Computed values

Calculations on Ti₂MnFe [P4/mmm] with r2SCAN meta-GGA yield an unscreened Drude plasma energy of 5.04 eV, a lowest plasmon energy ħω_pl of 15.85 eV, a percentage of solar radiation absorbed by an opaque slab of 44 %, a daylight transmittance of a 10 nm film of 27 %, a hyperbolic spectral bandwidth Δ(ħω) of 0.00 eV and a mean ε2 over 800–2500 nm (interband only, no Drude term) of 28.
Calculations on Sc₂ZrP₂ [P4/mbm] with r2SCAN meta-GGA yield an unscreened Drude plasma energy of 2.62 eV, a lowest unscreened intraband plasma energy over electric-field directions of 2.36 eV, a lowest plasmon energy ħω_pl of 17.88 eV, a percentage of solar radiation absorbed by an opaque slab of 52 %, a daylight transmittance of a 10 nm film of 29 % and a hyperbolic spectral bandwidth Δ(ħω) of 0.00 eV.